DFT results

Q: What does transition-state theory on HSE06-D3(BJ)//r2SCAN+rVV10 give for the etch step (*O)2Si(CH3)2 + HF(g) + HF(g) → (*O)2SiF(CH3) + CH4(g) + HF(g) (HF replacing CH3, with a second HF as the proton's relay) on a-SiO2 surface at a coverage of 4.1 Si-CH3 nm⁻² (attack on the 1.85 Å bond of the Si with pre-reaction bonds to O (1.64, 1.65 Å) and C (1.84, 1.85 Å), in a cell of 1.45 nm²) (remark: r2SCAN+rVV10 missed its lab check on barriers; may include the release of crowding strain; one patch of a glass that a learned potential made; one site of one small amorphous model)?
A: The log10 k (k in s⁻¹, reaction from the adsorbed state, 25 °C) is -23.3, the log10 k (k in s⁻¹, reaction from the adsorbed state, 250 °C) is -8.3 and the log10 k (k in s⁻¹, reaction from the adsorbed state, 600 °C) is -0.4.

Task: estimate the transition-state theory on ωB97M-V//r2SCAN+rVV10 with a CCSD(T) cluster correction result for the etch step (*Si)2SiF2 + HF(g) + H2O(g) → (*Si)SiF3 + *SiH + H2O(g) (HF breaking the Si-Si back bond, with H2O as the proton's relay; once the site has reacted with 1 HF) on Si(111) terminated with one H per outermost Si atom (cell area 1.15 nm²) (remark: r2SCAN+rVV10 missed its lab check on barriers; a lower path may exist).
Answer: log10 of the surface reaction rate constant in s⁻¹ at 25 °C, from the adsorbed state -16.6, log10 of the surface reaction rate constant in s⁻¹ at 250 °C, from the adsorbed state -5.0 and log10 of the surface reaction rate constant in s⁻¹ at 600 °C, from the adsorbed state 1.2

Q: What does transition-state theory on HSE06-D3(BJ)//r2SCAN+rVV10 give for the reaction CH3* + H* → CH4(g) (recombinative desorption) at two neighbouring top atoms (Si-CH3 and Ge-H) on otherwise H-covered Si(111) (1.15 nm² cell) (remark: r2SCAN+rVV10 missed its lab check on barriers; a state with two lone dangling bonds may have a lower, spin-polarized form)?
A: The log10 k (k in s⁻¹) at 400 °C is -7.6, the log10 k (k in s⁻¹) at 600 °C is -2.8, the log10 k (k in s⁻¹) at 800 °C is 0.2 and the log10 k (k in s⁻¹) at 1000 °C is 2.3.

Q: What does transition-state theory on r2SCAN+rVV10 give for the reaction Hf-N-H* + BCl3 → Hf-N-BCl2* + HCl (next cycle's ligand exchange; following N-H* + HfCl4 → N-HfCl3* + HCl and then N-HfCl3* + NH3 → N-HfCl2(NH2)* + HCl and then N-HfCl2(NH2)* + NH3 → N-HfCl(NH2)2* + HCl and then N-HfCl(NH2)2* + NH3 → N-Hf(NH2)3* + HCl; the grafted Hf is bonded to one N and two NH2 of the surface) on NH2/NH-terminated β-Si3N4(0001) (6.0 NH2 nm⁻², 6.0 NH nm⁻²) (surface supercell of 1.50 nm²) (remark: this method missed its lab check on barriers; the products lie above the transition state)?
A: The log10 k_int (k_int in s⁻¹, from an intermediate) at 100 °C is 4.3, the log10 k_int (k_int in s⁻¹, from an intermediate) at 200 °C is 6.4, the log10 k_int (k_int in s⁻¹, from an intermediate) at 300 °C is 7.7 and the log10 k_int (k_int in s⁻¹, from an intermediate) at 400 °C is 8.7.

Q: What does transition-state theory on r2SCAN+rVV10 give for the etch step *Nb + *F → NbF(g) (the Nb is an adatom, and takes F from the terrace) on F-covered Nb(110) (0.8 F atoms per nm² on the terrace) (cell area 1.23 nm²) (remark: not checked against measurements; a higher saddle may lie on the way; the products lie above the transition state)?
A: The log10 k for crossing the barrier at 25 °C (k in s⁻¹) is 4.2, the log10 k for crossing the barrier at 250 °C (k in s⁻¹) is 8.0 and the log10 k for crossing the barrier at 600 °C (k in s⁻¹) is 10.0.